{"compound": "orthorhombic Er₂S₃", "space_group": "Pnma", "method": "r2SCAN", "ΔE_f [eV atom⁻¹]": -2.4}